Bi2(SeO3)2(SeO4) in C2/c, O and Se on each other's sites, charge: 0 by r²SCAN (remark: ends as another defect, in which an exchanged atom lies far from the site that it was given) -> swap energy ΔE_swap for two nearby atoms 5.28 eV
NbMnGe in P-62m, Mn and Nb on each other's sites, charge: 0 by r²SCAN -> swap energy ΔE_swap for two nearby atoms 1.13 eV
barium tetragermanate in P321, no. 150, Ba_Ge + Ge_Ba antisite pair, charge: 0 by r²SCAN (remark: ends as another defect, in which an exchanged atom lies far from the site that it was given) -> swap energy ΔE_swap for two nearby atoms 7.31 eV
BaBAsO₅ in P3₁21, no. 152, As_B + B_As antisite pair, charge: 0 by r²SCAN -> swap energy ΔE_swap for two nearby atoms 2.65 eV
Zn₄InGaO₇ (zinc indium gallium oxide) in P6₃/mmc, no. 194, Ga_Zn + Zn_Ga antisite pair, charge: 0 by r²SCAN -> swap energy ΔE_swap for two nearby atoms -0.22 eV
CdI2-type hafnium(IV) sulfide, Hf_S + S_Hf antisite pair, charge: 0 by r²SCAN+rVV10 (remark: ends as another defect, in which an exchanged atom lies far from the site that it was given) -> swap energy ΔE_swap for two nearby atoms 10.06 eV
V₂GeC in P6₃/mmc, no. 194, Ge–V antisite pair, charge: 0 by r²SCAN -> swap energy ΔE_swap for two nearby atoms 4.58 eV
titanium digermanide in P6₂22, no. 180, Ge_Ti + Ti_Ge antisite pair, charge: 0 by r²SCAN -> swap energy ΔE_swap for two nearby atoms 3.11 eV
BiSbTe₃ in R3m, no. 160, Bi_Sb + Sb_Bi antisite pair, charge: 0 by r²SCAN+rVV10 -> swap energy ΔE_swap for two nearby atoms -0.03 eV
cubic BaSnO3 in Pm-3m, Ba and Sn on each other's sites, charge: 0 by r²SCAN -> swap energy ΔE_swap for two nearby atoms 7.17 eV
ZnGa₄As₄S in R3m, no. 160, Ga_Zn + Zn_Ga antisite pair, charge: 0 by r²SCAN -> swap energy ΔE_swap for two nearby atoms 0.49 eV
Sr-Pt-Al compound SrPt₃Al₂ in P6/mmm, no. 191, Al_Pt + Pt_Al antisite pair, charge: 0 by r²SCAN -> swap energy ΔE_swap for two nearby atoms 2.33 eV